First-principles data

crystal  symmetry  case  theory  remark  result
Ruddlesden-Popper Sr3Fe2O6  I4/mmm  (001) surface  the study of adsorption in HSE06 (starting from r2SCAN's structures)  -  E_ads of H2O (HSE06) -0.71 eV; E_ads of NH3 (HSE06) -0.51 eV; ΔEad(H2O) − ΔEad(NH3) from hybrid DFT (HSE06) -0.20 eV
MoAs  P-6m2  -  r2SCAN+rVV10  -  magnetic moment per atom 0.00 μB per atom
CuPtPSe2  Cmc21  -  r2SCAN+rVV10  -  density ρ 8.11 g cm⁻³; formation energy ΔEcp relative to the most competing phases 15 meV per atom; cohesive energy (E_coh) 4.26 eV per atom
GaLi5Ge2O8  P21  -  DFT-r2SCAN  -  minimum anti-site pair energy 0.17 eV
Au6Sr2Si3  P-62m  -  DFT-r2SCAN  -  shear modulus of elasticity 27 GPa; Young's modulus of elasticity 73 GPa
CaHg2  P6/mmm  -  r2SCAN+rVV10  metallic, and in good metals electrons carry most of the heat  r²SCAN Wiedemann-Franz electronic thermal conductivity κel at 300 K 30.00 W/(m·K); average sound velocity vm 1.63 km/s; highest acoustic velocity v_max over all propagation directions 3.42 km/s; lowest elastic wave velocity along any direction 1.22 km/s; characteristic acoustic impedance of the polycrystalline material 28.1 MRayl; Cahill minimum thermal conductivity κ_min at 300 K 0.37 W/(m·K)
MoSi2-type PdZr2  -  (107) facet  r2SCAN+rVV10  -  E_vac − EF 3.82 eV
Sn16In31MoS16  P2  -  r2SCAN+rVV10  -  calculated energy gap 0.07 eV
ZrKS2F  P21/m  -  DFT-HSE06  -  calculated energy gap 2.58 eV
InCd2AgSe4  I-42m  -  DFT-HSE06  -  calculated minimum vertical gap between the valence and conduction bands 1.18 eV; density ρ 5.54 g cm⁻³; formation energy ΔEcp relative to the most competing phases 1 meV per atom
CdMg4Se5  P3m1  -  the study of doping limits (r2SCAN+rVV10, against HSE06's band edges)  -  n-type doping limit below the conduction band minimum -0.11 eV
Be2Si2As3P  C2  -  r2SCAN+rVV10  -  V/N 18.2 Å³/atom